First-principles data

| formula | space group | case | method | remark | result |
|---|---|---|---|---|---|
| 2H-WSSe | - | ultrathin sheet, N = 2 layers | PBE | - | directional harmonic mean hole mass ⟨1/mh*⟩⁻¹ 1.181 m₀ |
| Hg3BiSbS2Cl8 | Cm, No. 8 | - | rVV10 | - | directional harmonic mean hole mass ⟨1/mh*⟩⁻¹ 2.275 m₀; Voigt–Reuss–Hill shear modulus 10.32 GPa; modulus of elasticity (Hill average) 27.73 GPa; maximum zone-centre phonon frequency ω_max of the modelled cell 318.7 cm^-1; ΔE_mix vs. C2/m Hg3Bi2S2Cl8 and C2/m Hg3Sb2S2Cl8 0.126 meV/atom; ν (Hill average) 0.344 |
| ordered In0.25Ga0.75Se | Cm, No. 8 | ultrathin sheet, N = 2 layers | PBE+D3(BJ) | - | directional harmonic mean hole mass ⟨1/mh*⟩⁻¹ 1.825 m₀ |
| BiSbSeTe2 | Pm, No. 6 | - | r²SCAN+D3(BJ) | - | directional harmonic mean hole mass ⟨1/mh*⟩⁻¹ 0.075 m₀ |
| ordered Sn0.5Ge0.5Bi2Te4 | P-1, No. 2 | - | LDA | - | directional harmonic mean hole mass ⟨1/mh*⟩⁻¹ 0.090 m₀ |
| ordered Sn0.75Si0.25C | P-43m, No. 215 | - | PBEsol | - | directional harmonic mean hole mass ⟨1/mh*⟩⁻¹ 0.496 m₀; Voigt–Reuss–Hill shear modulus 101.9 GPa; modulus of elasticity (Hill average) 250.5 GPa; maximum zone-centre phonon frequency ω_max of the modelled cell 691.4 cm^-1; ΔE_mix vs. F-43m SiC and F-43m SnC 61.16 meV/atom; ν (Hill average) 0.229 |
| hexagonal lithium antimonide | - | - | WC | - | directional harmonic mean hole mass ⟨1/mh*⟩⁻¹ 0.435 m₀ |
| WSeTe | P63mc, No. 186 | ultrathin sheet, N = 2 layers | rev-vdW-DF2 | - | directional harmonic mean hole mass ⟨1/mh*⟩⁻¹ 0.578 m₀ |
| ordered Sn0.25Ge0.25Si0.5O2 | C2, No. 5 | - | PBE+D3(BJ) | - | directional harmonic mean hole mass ⟨1/mh*⟩⁻¹ 3.528 m₀ |
| GaBAsN | Cm | - | PBEsol | doubtful | directional harmonic mean hole mass ⟨1/mh*⟩⁻¹ 0.471 m₀ |
| HfSnO4 | Pmma, No. 51 | - | PBEsol | - | directional harmonic mean hole mass ⟨1/mh*⟩⁻¹ 4.114 m₀ |
| calcite calcium carbonate | - | - | PBEsol+D3 | - | directional harmonic mean hole mass ⟨1/mh*⟩⁻¹ 2.304 m₀ |